| Crystal | Case | Method | Remark | Result |
|---|---|---|---|---|
| vacant N site with F introduced at the defect near the boundary between Si2N2O and (001)-oriented Si | depth in Si = 0.2 Å, relative to interface 1 | HISS | one site in one model; not checked against measurements | binding energy (positive if bound) relative to a free F atom (charge 0 before and after) 5.29 eV; binding energy (positive if bound) relative to a free F atom (charge -1 before and after) 4.17 eV; binding energy (positive if bound) relative to a free F atom (Fermi level at the CBM of Si) 4.96 eV |
| an N vacancy with added F near the interface of SiO2 on GaN(1-100) | 0.5 Å into the GaN from interface 1 | r2SCAN | one site in one model; the defect moves or rebonds away from this site; includes a wider rearrangement of the stack; not checked against measurements | binding energy (positive if bound) relative to a free F atom (Fermi level at the VBM of GaN) 3.29 eV |
| Ga-site W with added F close to the a-HfO2/a-InGaZnO4 interface | 2.8 Å into the a-InGaZnO4 from interface 1 | HSE06 | one site in one model; a lower state of another sort isn't counted; its depth differs with its charge; not checked against measurements | binding energy (positive if bound) relative to a free F atom (Fermi level at the VBM of amorphous InGaZnO4) 1.40 eV; binding energy (positive if bound) relative to a free F atom (Fermi level at mid-gap of amorphous InGaZnO4) 2.72 eV; binding energy (positive if bound) relative to a free F atom (Fermi level at the CBM of amorphous InGaZnO4) 4.03 eV |
| an O vacancy with added F near the interface of Al2O3 on GaN(0001) | 1.1 Å into the amorphous Al2O3 from interface 1, the Ga face, (0001), of GaN against Al2O3 | HSE06 | one site in one model; includes a wider rearrangement of the stack; a lower structure may be missing; not checked against measurements | binding energy (positive if bound) relative to a free F atom (Fermi level at the VBM of GaN) 3.84 eV; binding energy (positive if bound) relative to a free F atom (Fermi level at mid-gap of GaN) 5.45 eV |
| aluminum dangling bond with three N neighbours plus an added F atom, near the interface of Si3N4 grown on the polar faces of Al0.25Ga0.75N | 0.7 Å inside Al0.25Ga0.75N from interface 1, where its (0001) metal face meets Si3N4 | HSE06 | one site in one model; the site was built around H, so may be tight; a lower structure may be missing; not checked against measurements | binding energy (positive if bound) relative to a free F atom (charge 0 before and after) 6.73 eV; binding energy (positive if bound) relative to a free F atom (Fermi level at the VBM of Al0.25Ga0.75N) 3.53 eV; binding energy (positive if bound) relative to a free F atom (Fermi level at mid-gap of Al0.25Ga0.75N) 5.39 eV; binding energy (positive if bound) relative to a free F atom (Fermi level at the CBM of Al0.25Ga0.75N) 6.73 eV |
| V_As+F near the interface of Al2O3 and As-terminated GaAs(001) | 0.7 Å into the GaAs from its upper (001) interface with Al2O3, arsenic-terminated (interface 1) | HSE06 | one site in one model; the defect moves or rebonds away from this site; includes a wider rearrangement of the stack; its depth differs with its charge; not checked against measurements | binding energy (positive if bound) relative to a free F atom (charge +1 before and after) 5.57 eV; binding energy (positive if bound) relative to a free F atom (charge 0 before and after) 6.54 eV; binding energy (positive if bound) relative to a free F atom (Fermi level at the VBM of GaAs) 6.54 eV |
| near-interfacial V_O defect with one F atom added, a-ZrO2 on a-Al2O3 | 0.1 Å into the a-Al2O3 from interface 1 | HSE06 | one site in one model; the defect moves or rebonds away from this site; a lower structure may be missing; includes a wider rearrangement of the stack; not checked against measurements | binding energy (positive if bound) relative to a free F atom (charge +2 before and after) 1.49 eV; binding energy (positive if bound) relative to a free F atom (Fermi level at the VBM of amorphous ZrO2) 2.31 eV; binding energy (positive if bound) relative to a free F atom (Fermi level at mid-gap of amorphous ZrO2) 3.62 eV |
| vacant O site with F introduced at the defect near the boundary between Si4O5N2 and (001)-oriented Si | 1.5 Å into the a-Si4O5N2 from interface 1 | r2SCAN | one site in one model; the passivant doesn't stay bonded at the defect; its rebonding leaves an atom further out short of a bond; not checked against measurements | binding energy (positive if bound) relative to a free F atom (charge 0 before and after) 4.06 eV |
| O dangling bond (backed by one Si) with added F near the interface of SiO2 on the polar faces of 4H-SiC | 3.3 Å into the a-SiO2 from interface 1, (0001) Si face of 4H-SiC in contact with SiO2 | HISS | one site in one model; the site was built around H, so may be tight; a lower structure may be missing; the passivant doesn't stay bonded at the defect; the defect moves or rebonds away from this site; a nearby site is lower; a lower state of another sort isn't counted; its depth differs with its charge; not checked against measurements | binding energy (positive if bound) relative to a free F atom (charge 0 before and after) 4.87 eV |
| F-decorated V_S near the interface between amorphous HfO2 and monolayer WS2 | within 1L WS2, 1.5 Å away from interface no. 1 | r2SCAN+rVV10 | one site in one model; includes a wider rearrangement of the stack; its depth differs with its charge; not checked against measurements | binding energy (positive if bound) relative to a free F atom (charge -2 before and after) 4.44 eV; binding energy (positive if bound) relative to a free F atom (Fermi level at the CBM of monolayer WS2) 4.23 eV |
| W-for-Ga substitution with extra F near the interface of a-SiO2 capping a-InGaZnO4 (model 2) | 2.5 Å into the a-InGaZnO4 from interface 1 | r2SCAN | one site in one model; includes a wider rearrangement of the stack; a lower state of another sort isn't counted; not checked against measurements | binding energy (positive if bound) relative to a free F atom (Fermi level at the VBM of amorphous InGaZnO4) 3.01 eV; binding energy (positive if bound) relative to a free F atom (Fermi level at mid-gap of amorphous InGaZnO4) 3.77 eV; binding energy (positive if bound) relative to a free F atom (Fermi level at the CBM of amorphous InGaZnO4) 4.52 eV |
| Ge_3≡Ge• + F near the GeO2/Ge(001) interface | depth in Ge = 1.4 Å, relative to interface 2 | HISS | one site in one model; the site was built around H, so may be tight; a lower structure may be missing; not checked against measurements | binding energy (positive if bound) relative to a free F atom (charge 0 before and after) 4.26 eV; binding energy (positive if bound) relative to a free F atom (Fermi level at the VBM of Ge) 4.26 eV; binding energy (positive if bound) relative to a free F atom (Fermi level at mid-gap of Ge) 4.15 eV; binding energy (positive if bound) relative to a free F atom (Fermi level at the CBM of Ge) 3.69 eV |
| Sn on In's site with added F near the interface of amorphous HfO2 on amorphous In2O3 | 3.0 Å into the amorphous In2O3 from interface 1 | r2SCAN | one site in one model; includes a wider rearrangement of the stack; not checked against measurements | binding energy (positive if bound) relative to a free F atom (Fermi level at the VBM of amorphous In2O3) 1.84 eV |
| near-interfacial V_O defect with one F atom added, a-La2O3 on a-SiO2 | 0.3 Å into the a-SiO2 from interface 1 | r2SCAN | one site in one model; includes a wider rearrangement of the stack; its depth differs with its charge; not checked against measurements | binding energy (positive if bound) relative to a free F atom (Fermi level at the CBM of amorphous La2O3) 6.48 eV |